DFT results

[DFT (PBEsol)] H2MnOCl2 (Pnma): max. atomic spin moment m_s = 4.206 μ_B
[HSE06+D3] B2TeSeS2 (P-1): mean nearest-neighbor distance d_NN(Te) = 2.126 Å
[BEEF-vdW] MgPt2Pd8 (P-1), Va_Pd× defect (site 4 of 4), 33-atom supercell, elemental reference states (remark: doubtful: it includes the strain energy of another functional's geometry): formation energy E_f = 1.03 eV
[r2SCAN meta-GGA] Ga6AlAs7 (Imm2), S_As defect (site 2 of 4), substitution level 1/14: lattice parameter along the a axis = 4.026 Å, cell length b = 28.08 Å, unit cell dimension c = 5.668 Å, average distance from the dopant site to its 4 nearest neighbors = 2.471 Å, relative variation of the volume per atom = 0.525 %
[DFT (PBEsol)] YScAu2Ge2 (P3m1), (11-20) facet, 6.5 Å thick layer: surface formation energy = 1.49 J/m2
[HSE06 hybrid DFT] IrPd2Sn4, (10-11) film, about 11 Å thick (on the ordered crystal's own axes): E_vac − E_F = 4.29 eV
[rev-vdW-DF2] Nb2Sn3S10 (C2/m), sheet, 2 layers: electron affinity (EA) = 5.76 eV
[HSE06 hybrid DFT] MgInAl (P4/nmm) (remark: doubtful: it includes the strain energy of another functional's geometry): formation energy = 0.01 eV atom⁻¹
[MS-PBEl] Hf5Te4 (I4/m), S_Te defect, substitution level 1/12: density of electronic states g(E) within roughly 0.4 eV on either side of the Fermi level = 0.554 states/eV per atom
[r2SCAN meta-GGA] La4RuCuAu2 (Pmm2): bulk modulus K = 64 GPa
[HSE06 hybrid DFT] TlHfS2Cl (P21/m), (001) surface, 8.4 Å film: computed band gap = 2.51 eV
[r2SCAN meta-GGA] InAlAs2 (P3m1), Si_Al defect, substitution level 1/9: lattice parameter along the a axis = 4.162 Å, unit cell dimension c = 6.837 Å, average distance from the dopant site to its 4 nearest neighbors = 2.461 Å, relative variation of the volume per atom = 0.386 %